DFT results

r2SCAN+rVV10 run on single C atom on pristine freestanding graphene (remark: r2SCAN+rVV10 missed the one such barrier measured; bonds of the sheet break open; the atom probably desorbs more easily than it passes; changing places with one of the sheet's atoms may be far easier; changing places with one of the sheet's atoms is probably far easier) finished: E_a for sheet penetration from the landing site = 2.76 eV